{"compound": "Be2 Mg3 Se5", "space_group": "R3m", "method": "DFT (PBEsol)", "Debye characteristic temperature from elastic data [K]": 273.6}
{"compound": "Ni3 Ru1", "space_group": "I4/mmm", "method": "DFT (PBEsol)", "Debye characteristic temperature from elastic data [K]": 502.8}
{"compound": "As1 I6 Li2 Tl1", "space_group": "R-3", "method": "DFT (PBEsol)", "Debye characteristic temperature from elastic data [K]": 128.1}
{"compound": "CsYIn2I2Br4", "space_group": "P1", "method": "DFT (r2SCAN)", "Debye characteristic temperature from elastic data [K]": 90.14}
{"compound": "In1 La1 S2", "space_group": "R-3m", "method": "DFT (PBEsol)", "Debye characteristic temperature from elastic data [K]": 228.3}
{"compound": "Y2RuAl", "space_group": "P4/mmm", "method": "hybrid DFT (HSE06)", "Debye characteristic temperature from elastic data [K]": 350.0}
{"compound": "Cs2SeSO5", "space_group": "P1", "method": "DFT (PBEsol)", "Debye characteristic temperature from elastic data [K]": 138.3}
{"compound": "As1 Ni1 Sb1", "space_group": "P2_1/c", "method": "DFT (PBEsol)", "Debye characteristic temperature from elastic data [K]": 317.7}